DFT results

compound; space group; method; result
La3Ga4Ge4; Immm; r²SCAN; "plasma frequency ωp 3.79 eV; rms band velocity at the Fermi level 5.28 ×10⁵ m/s; figure of merit ρ0λ 20.2 ×10⁻¹⁶ Ω m²; lowest plasma frequency ωp 3.54 eV; largest principal value of ωp 4.11 eV; ρλ along the most favorable axis 19.1 ×10⁻¹⁶ Ω m²"
ZrNb2Ru; Immm; r²SCAN; "CIE L* 83; a* value 0.00; colour coordinate b* 2; CIELAB chroma C* 2"
Zr4BiAsP2; P-6m2; r²SCAN; "imaginary part of the dielectric constant due to interband transitions at 0.5 eV 60; imaginary part of the dielectric constant due to interband transitions at 0.75 eV 43; imaginary part of the dielectric constant due to interband transitions at 1 eV 34; imaginary part of the dielectric constant due to interband transitions at 1.25 eV 28; imaginary part of the dielectric constant due to interband transitions at 1.5 eV 23; imaginary part of the dielectric constant due to interband transitions at 2 eV 20"
Ca2Cu5Al5; Pmmm; r²SCAN; "number of 3d electrons per copper atom in filled states 9.7; DOS-weighted average of E − EF over occupied Cu 3d states -3.43 eV; number of 3p electrons per aluminum atom in filled states 2.8; DOS-weighted average of E − EF over occupied Al 3p states -3.10 eV"